First-principles data

The (221) facet of cubic WV (Fd3̄m, No. 227) was studied in r2SCAN meta-GGA, where its electron work function equals 4.30 eV.
The (110) surface of HfFeSn (F-43m) was studied in r2SCAN meta-GGA, where its electron work function equals 4.29 eV.